DFT results

Task: estimate the RPBE result for migration of the Mn_{Nb}–v_{Nb} pair in body-centered cubic niobium metal (path: the lowest for long-range travel) (remark: an unconfirmed saddle; the same calculation in PBEsol missed its lab check).
Answer: ΔP_min, lowest principal value of the transition-state elastic dipole tensor less the orientational average of the ground-state one (P > 0 for expansion) 1.0 eV, intermediate principal value of the saddle-point elastic dipole tensor relative to the orientation-averaged ground state (positive = expansive) 8.2 eV and largest eigenvalue of ΔP_ij = P_ij(saddle) − ⟨P_ij(ground state)⟩ averaged over orientations (positive for lattice expansion) 8.2 eV

Q: What does RPBE give for Si migration by the vacancy mechanism in W (Im-3m) (path: the lowest for long-range travel, on W's site, paired with a vacancy of W) (remark: the same calculation in PBEsol missed its lab check)?
A: The ΔP_min, lowest principal value of the transition-state elastic dipole tensor less the orientational average of the ground-state one (P > 0 for expansion) is -5.2 eV, the intermediate principal value of the saddle-point elastic dipole tensor relative to the orientation-averaged ground state (positive = expansive) is 3.3 eV and the largest eigenvalue of ΔP_ij = P_ij(saddle) − ⟨P_ij(ground state)⟩ averaged over orientations (positive for lattice expansion) is 3.4 eV.

Task: estimate the HSE06 result for Cl migration by the interstitial mechanism in 4H-SiC (P63mc) (path: the lowest for long-range travel within one plane, charge -1) (remark: a rival form or path lies close; not checked against measurements).
Answer: ΔP_min, lowest principal value of the transition-state elastic dipole tensor less the orientational average of the ground-state one (P > 0 for expansion) -2.8 eV, intermediate principal value of the saddle-point elastic dipole tensor relative to the orientation-averaged ground state (positive = expansive) -2.6 eV and largest eigenvalue of ΔP_ij = P_ij(saddle) − ⟨P_ij(ground state)⟩ averaged over orientations (positive for lattice expansion) 10.7 eV

Q: What does r2SCAN give for migration of the titanium interstitial in baddeleyite-type hafnium dioxide (path: the lowest for long-range travel along one line, charge +4) (remark: a rival form or path lies close; not checked against measurements)?
A: The ΔP_min, lowest principal value of the transition-state elastic dipole tensor less the orientational average of the ground-state one (P > 0 for expansion) is 0.4 eV, the intermediate principal value of the saddle-point elastic dipole tensor relative to the orientation-averaged ground state (positive = expansive) is 7.4 eV and the largest eigenvalue of ΔP_ij = P_ij(saddle) − ⟨P_ij(ground state)⟩ averaged over orientations (positive for lattice expansion) is 21.3 eV.

Task: estimate the HSE06 result for Al migration by the interstitial mechanism in anatase TiO2 (I41/amd) (path: the lowest for long-range travel, charge +3) (remark: not checked against measurements).
Answer: ΔP_min, lowest principal value of the transition-state elastic dipole tensor less the orientational average of the ground-state one (P > 0 for expansion) -3.4 eV, intermediate principal value of the saddle-point elastic dipole tensor relative to the orientation-averaged ground state (positive = expansive) -1.8 eV and largest eigenvalue of ΔP_ij = P_ij(saddle) − ⟨P_ij(ground state)⟩ averaged over orientations (positive for lattice expansion) 4.4 eV

Task: estimate the PBEsol result for migration of the copper interstitial in α-quartz silicon dioxide (P3_221, #154) (path: the lowest for long-range travel along one line, charge +1) (remark: not checked against measurements).
Answer: ΔP_min, lowest principal value of the transition-state elastic dipole tensor less the orientational average of the ground-state one (P > 0 for expansion) -1.1 eV, intermediate principal value of the saddle-point elastic dipole tensor relative to the orientation-averaged ground state (positive = expansive) 0.0 eV and largest eigenvalue of ΔP_ij = P_ij(saddle) − ⟨P_ij(ground state)⟩ averaged over orientations (positive for lattice expansion) 1.6 eV

Q: What does r2SCAN give for migration of the hydrogen interstitial in copper (Cu) (Fm-3m, #225) (path: the lowest for long-range travel) (remark: the same calculation in PBEsol missed its lab check)?
A: The ΔP_min, lowest principal value of the transition-state elastic dipole tensor less the orientational average of the ground-state one (P > 0 for expansion) is -0.2 eV, the intermediate principal value of the saddle-point elastic dipole tensor relative to the orientation-averaged ground state (positive = expansive) is 2.2 eV and the largest eigenvalue of ΔP_ij = P_ij(saddle) − ⟨P_ij(ground state)⟩ averaged over orientations (positive for lattice expansion) is 2.2 eV.

Q: What does HSE06 give for migration of the boron interstitial in cubic gallium(III) phosphide (path: the lowest for long-range travel, charge +1) (remark: not checked against measurements)?
A: The ΔP_min, lowest principal value of the transition-state elastic dipole tensor less the orientational average of the ground-state one (P > 0 for expansion) is -6.2 eV, the intermediate principal value of the saddle-point elastic dipole tensor relative to the orientation-averaged ground state (positive = expansive) is -1.8 eV and the largest eigenvalue of ΔP_ij = P_ij(saddle) − ⟨P_ij(ground state)⟩ averaged over orientations (positive for lattice expansion) is 0.0 eV.

Q: What does HSE06 give for migration of the sulfur interstitial in beta-trisilicon tetranitride (path: the lowest for long-range travel along one line, charge -2) (remark: a rival form or path lies close; not checked against measurements)?
A: The ΔP_min, lowest principal value of the transition-state elastic dipole tensor less the orientational average of the ground-state one (P > 0 for expansion) is -2.7 eV, the intermediate principal value of the saddle-point elastic dipole tensor relative to the orientation-averaged ground state (positive = expansive) is -0.9 eV and the largest eigenvalue of ΔP_ij = P_ij(saddle) − ⟨P_ij(ground state)⟩ averaged over orientations (positive for lattice expansion) is 3.1 eV.

Q: What does r2SCAN give for migration of the hydrogen interstitial in c-boron nitride (path: the lowest for long-range travel, charge -1) (remark: not checked against measurements)?
A: The ΔP_min, lowest principal value of the transition-state elastic dipole tensor less the orientational average of the ground-state one (P > 0 for expansion) is -12.8 eV, the intermediate principal value of the saddle-point elastic dipole tensor relative to the orientation-averaged ground state (positive = expansive) is -2.1 eV and the largest eigenvalue of ΔP_ij = P_ij(saddle) − ⟨P_ij(ground state)⟩ averaged over orientations (positive for lattice expansion) is 29.8 eV.

Task: estimate the r2SCAN result for vacancy-mediated vanadium diffusion on the titanium sublattice in C54 titanium disilicide (path: the lowest for long-range travel along one line) (remark: a rival form or path lies close; not checked against measurements).
Answer: ΔP_min, lowest principal value of the transition-state elastic dipole tensor less the orientational average of the ground-state one (P > 0 for expansion) 4.0 eV, intermediate principal value of the saddle-point elastic dipole tensor relative to the orientation-averaged ground state (positive = expansive) 10.6 eV and largest eigenvalue of ΔP_ij = P_ij(saddle) − ⟨P_ij(ground state)⟩ averaged over orientations (positive for lattice expansion) 18.5 eV

Q: What does PBEsol give for Ni migration by the interstitial mechanism in hexagonal La2O3 (P-3m1) (path: the lowest for long-range travel within one plane, charge 0) (remark: not checked against measurements)?
A: The ΔP_min, lowest principal value of the transition-state elastic dipole tensor less the orientational average of the ground-state one (P > 0 for expansion) is -8.6 eV, the intermediate principal value of the saddle-point elastic dipole tensor relative to the orientation-averaged ground state (positive = expansive) is -7.1 eV and the largest eigenvalue of ΔP_ij = P_ij(saddle) − ⟨P_ij(ground state)⟩ averaged over orientations (positive for lattice expansion) is 1.7 eV.